DFT results

Crystal & Symmetry & Theory & Cell volume per atom [Å³ per atom] \\
\hline
Zn2CuRh5B2 & P4/mbm & DFT-r2SCAN & 12.2 \\